{"compound": "ordered In0.25Ga1.25Al0.5NP", "space_group": "P1, No. 1", "method": "r²SCAN", "mean distance from Ga to its nearest neighbour [Å]": 2.042}
{"compound": "Y5Ga4", "space_group": "C2/m, No. 12", "method": "r²SCAN", "mean distance from Ga to its nearest neighbour [Å]": 2.592}
{"compound": "AlGa4NP4", "space_group": "Cm, No. 8", "method": "r²SCAN", "mean distance from Ga to its nearest neighbour [Å]": 2.195, "mean distance from Al to its nearest neighbour [Å]": 1.894}
{"compound": "Ga3BNP3", "space_group": "Cm, No. 8", "method": "r²SCAN", "mean distance from Ga to its nearest neighbour [Å]": 2.031}